Simulation summary

r2SCAN+rVV10 gives LiThBr4 (P2/m) an average volume per atom of 29.8 Å³/atom. DFT-r2SCAN predicts that MgInRhO$_{4}$ (P4$_{1}$22) has an average volume per atom of 11.7 Å³/atom. DFT-r2SCAN predicts that Ni$_{6}$Al$_{2}$B (Fm-3m) has an average volume per atom of 10.6 Å³/atom. DFT-r2SCAN predicts that Sr2MgZn (P4/mmm) has an average volume per atom of 33.0 Å³/atom.